Computed values

rutile MgF2 (space group P42/mnm), +3% shear strain between [001] and [110] by HSE06@PBE -> theoretical energy band gap 9.33 eV [experiment: unstrained MgF2 (P42/mnm): band gap = 12.2 eV]
orthorhombic Li₂GeS₃ (space group No. 44) by mBJ -> electron effective mass 0.53 m0
Mg3BeP2O (space group P4/mmm) by DFT-r2SCAN (remark: doubtful: the gap is so narrow that the bands may be inverted) -> electron effective mass 0.39 m0
rhombohedral GeSi₆C (space group No. 160), at 5 GPa by SevenNet-0 (machine-learned potential) -> frequency of the lowest Γ-point optical mode (negative values denote imaginary frequencies) 80.14 cm-1
cubic IrMoVTa (space group No. 216) by DFT-PBEsol -> room-temperature resistivity 47.9 μΩ-cm
cubic NiPd₇ (space group No. 225) by MACE-MPA-0 (machine-learned potential) -> longitudinal wave velocity of the polycrystalline aggregate 4.468 km/s, S-wave velocity of the polycrystalline material 2.205 km/s, θ_D from the mean sound velocity 299.1 K
monoclinic Ag₂CaBaAsP (space group No. 12) by optB86b-vdW (remark: doubtful: the gap is so narrow that the bands may be crossed or inverted) -> theoretical energy band gap 0.03 eV
rhombohedral Ga₂Cd₂O₅ (space group No. 160) by DSH -> theoretical E_g^dir 2.080 eV
trigonal InSiTe₃ (space group No. 162) by BEEF-vdW -> volume per atom 33.9 Å^3/atom
tetragonal NbTiZrN₃ (space group No. 107) by HSE12s -> theoretical energy band gap 0.00 eV
tetragonal SnCd₂GeN₄ (space group No. 82) by DFT-r2SCAN -> theoretical E_g^dir 0.508 eV
rhombohedral RhIr₃P₄S₄ (space group No. 146) by MACE-MPA-0 (machine-learned potential) -> B_0 183 GPa
RbCu2VS4 (space group Ama2), +4.5% shear strain between [100] and [010] by DFT-HSE06 -> frequency of the lowest Γ-point optical mode (negative values denote imaginary frequencies) 39.76 cm-1
rhombohedral Al₅Ga₂As₇ (space group No. 160) by PET-OMat-S+D3(BJ) (machine-learned potential) -> θ_D from the mean sound velocity 360.3 K
orthorhombic AlPt₂La₂ (space group No. 71) by DFT-HSE06 -> D(E) averaged from about 0.2 eV below to about 0.2 eV above E_F 0.526 states/eV per atom, modulus of rigidity (Hill average) 33.42 GPa, Hill-averaged Young's modulus 90.13 GPa, ν (Hill average) 0.348, longitudinal wave velocity of the polycrystalline aggregate 3.783 km/s, S-wave velocity of the polycrystalline material 1.825 km/s
monoclinic Rb₅HBr₃F (space group No. 8) by SevenNet-l3i5 (machine-learned potential) -> formation energy per atom -1.65 eV per atom
cubic RuBa₂BO₆ (space group No. 225) by v2-sregTM (remark: not the ground state) -> D(E) averaged from about 0.2 eV below to about 0.2 eV above E_F 0.162 states/eV per atom, spin polarisation near the Fermi level 61.58 %, largest single-site spin moment (m_max) 1.693 μ_B
hexagonal Y₂RbCsO₄ (space group No. 187) by AM05 -> volume per atom 17.5 Å^3/atom
tetragonal SnMgCuAgTe₄ (space group No. 82), +2% [001] uniaxial strain by evGW0@r2SCAN -> theoretical E_g^dir 0.617 eV
SnGe2Si5 (space group P-42m), +1% uniaxial strain along [001] by SG4 -> volume per atom 22.1 Å^3/atom
rutile GeO2 (space group P42/mnm) by QSGW -> theoretical E_g^dir 5.446 eV [experiment: band gap = 4.68 eV (rutile)]
monoclinic ZnMgCa₄O₆ (space group No. 12) by DFT-r2SCAN -> crystallographic density D_x 3.908 g/cm³, mean nearest-neighbour distance 2.276 Å, lattice parameter along the a axis 16.86 Å, b 3.266 Å, unit-cell edge length c 5.667 Å, conventional-cell β 109.5 °
SiN2 (space group Pa-3), +2.4% biaxial strain in the (001) plane by MACE-MPA-0 (machine-learned potential) -> energy relative to the unstrained structure 14.24 meV atom⁻¹, average in-plane stress (tensile positive) 11.83 GPa
hexagonal Ir₃Co₂Ti₃ (space group No. 189), -2.4% [0001] uniaxial strain by CHGNet 0.3.0 (machine-learned potential) -> volume per atom 13.9 Å^3/atom
Y6Sb3Te2Se (space group C2/m) by DFT-PBEsol -> B_0 70 GPa
triclinic BiSbO₄ (space group No. 1) by r2SCAN+D3(BJ)-ATM (remark: doubtful) -> hole effective mass (harmonic mean over directions) 3.776 m0
tetragonal GaCs₄I₅ (space group No. 79) by MACE-MPA-0 (machine-learned potential) -> volume per atom 56.2 Å^3/atom
monoclinic InAuMg₂Se₄ (space group No. 8) by DFT-HSE06 -> volume per atom 27.1 Å^3/atom
trigonal AlCo₂Ge₂ (space group No. 164), ε_biax = +2% in the (0001) plane, all other strains zero by DFT-r2SCAN -> mean nearest-neighbour distance 2.377 Å, minimum distance from Ge to its nearest neighbors 2.352 Å, maximum distance from Ge to its first-shell neighbors 2.873 Å
tetragonal Ni₂ScP₂ (space group No. 139) by DFT-HSE06 -> theoretical energy band gap 0.00 eV
rhombohedral CoRuVSi₃ (space group No. 160), at 3 GPa by DFT (LDA) -> D(E) averaged from about 0.2 eV below to about 0.2 eV above E_F 0.719 states/eV per atom
tetragonal AlCuMg₂Se₄ (space group No. 121), biaxially strained by -3% in the (100) plane by DFT-r2SCAN -> energy relative to the unstrained structure 8.906 meV atom⁻¹, average in-plane stress (tensile positive) -2.034 GPa